Computed values

[PbF4]²⁻(aq), singlet, see-saw structure
functional: B3LYP-D4/C-PCM with no outer waters
shortest bond length from Pb to F: 2.257 Å
longest bond length from Pb to F: 2.413 Å